## silver thallium gallium oxide (Ag2TlGaO4) (P-3m1, no. 164)
r²SCAN results
frequency of the lowest Γ-point optical mode (negative values denote imaginary frequencies): 19.70 1/cm

## Cd5OSe4 (I-4m2, no. 119)
GGA-PBEsol results
frequency of the lowest Γ-point optical mode (negative values denote imaginary frequencies): 28.72 1/cm
κl,avg (300 K): 2.514 W m-1 K-1
in-plane (⊥ c) lattice thermal conductivity at room temperature: 2.932 W m-1 K-1
κl,avg (300 K, no isotope scattering): 2.541 W m-1 K-1